DFT results

Task: estimate the r2SCAN+rVV10 result for HgMo3Se6 (C2/m).
Answer: calculated band gap Eg 1.19 eV